Computed values

HSE06@PBE run on cesium hexafluorogermanate (#225) finished: computed band gap = 8.29 eV
DFT (PBE) run on cubic SrF2 (Fm-3m), (110) surface, 10.2 Å film finished: computed band gap = 5.50 eV
DFT (PBEsol) run on Cd2Mn3Te5 (#160), (11-20) surface plane, 9.0 Å thick layer (remark: not the ground state; doubtful: the gap is so narrow that the bands may be crossed or inverted) finished: computed band gap = 0.02 eV
LAK run on HfNb3N4 (#221) finished: computed band gap = 0.00 eV
PBE0@PBE run on In4GaAlN6 (#8) finished: computed band gap = 2.25 eV
HSE06+D4 run on CuInPI (#160), (11-20) surface plane, 10.3 Å thick layer finished: computed band gap = 1.82 eV
DFT (PBEsol) run on CaF2-type cobalt disilicide, (111) surface plane, 15.4 Å thick layer finished: computed band gap = 0.00 eV
DFT (r2SCAN) run on cubic perovskite potassium magnesium fluoride finished: computed band gap = 7.87 eV